Calculations on solid-state Mo2Cl10 (crystal of discrete molecules packed in P-1, 1 f.u. in the primitive cell) with rev-vdW-DF2 (remark: the crystal has an imaginary mode; the crystal's vibrations may need more k-points; the crystal's electronic state is unsure) yield a wavenumber of the softest optical mode at Γ of 45 cm⁻¹.